First-principles data

- Sc₂Ru₁₂P₇ (P6̄, no. 174), S_P (7-fold site), on 1 of 14 sublattice sites: r2SCAN meta-GGA near-Fermi-level density of states (DOS, window half-width ≈ 0.4 eV) 0.441 states/eV per atom